Computed values

We ran r2SCAN on Al$_{i}^{0}$ in Y$_{4}$Al$_{4}$O$_{11}$ in Pm (38-atom cell, from the pure elements) and found that its defect formation energy is 7.78 eV. When V$_{Co}^{0}$ in Zr$_{2}$CoNi$_{9}$ in P4/mmm (48-atom cell, from the pure elements) is calculated with PBEsol, the defect formation energy is 1.08 eV. We ran PBEsol+D3(BJ) on NaCl(001) (14.0 Å film) and found that its ionization energy is 6.73 eV. As measured, NaCl (Fm-3m) has an ionisation energy of 8.54 eV (photoelectric threshold). We ran PBEsol on O$_{N}$ in AcZn$_{2}$PN$_{4}$ in I-42m (1 in 16) and found that its substitution energy is -1.24 eV. We ran r2SCAN on Si$_{3}$CGe$_{2}$(11-20) in P3m1 (5.5 Å film) and found that its calculated band gap is 0.00 eV. When Ni$_{Pt}^{0}$ (site 1 of 2) in Pt$_{6}$PdNi$_{8}$ in C2/m (30-atom cell, from the pure elements) is calculated with r2SCAN, the defect formation energy is 0.29 eV. When Mg$_{8}$SiSn$_{3}$ in Pm-3m is calculated with r2SCAN, the energy of formation is -0.23 eV/atom. We ran PBEsol on the (10-11) surface of Ru3Co2Ni2 in R-3m (8.9 Å film) and found that its net moment is 0.45 μB/atom. When O$_{N}$ (6-fold site) in ZnHfN$_{2}$ in P3m1 (1 in 18) is calculated with PBEsol, the calculated widest gap near the Fermi level is 1.920 eV and the calculated gap between filled and empty levels is 0.000 eV. When CdRbSbBr6 in P312 is calculated with rSCAN (remark: doubtful: it includes the strain energy of another functional's geometry), the energy of formation is -1.21 eV/atom. We ran PBEsol on a vanadium-for-germanium substitution in CaGeO$_{3}$ perovskite in Pnma (1 in 8) and found that its net spin moment of the cell is 1 μB and its largest spin moment on one atom is 0.783 μB. When Ti$_{3}$PdNi$_{3}$P$_{4}$ in Pm is calculated with r2SCAN, the energy of formation is -0.98 eV/atom.